Calculated properties

## HfZrO4 in P-4m2, on the lattice of HfTiO4
r²SCAN0 results
calculated minimum vertical band gap: 7.364 eV

## Al2GaInSb4 in Pm
r²SCAN+rVV10 results
calculated minimum vertical band gap: 0.528 eV